Simulation summary

Q: What does rev-vdW-DF2 give for Bi3Sb5O4S8 [Imm2]?
A: The theoretical electronic band gap is 0.2 eV.

Task: estimate the hybrid DFT (HSE06) result for Hf6Zn4InPb [#139].
Answer: theoretical electronic band gap 0.0 eV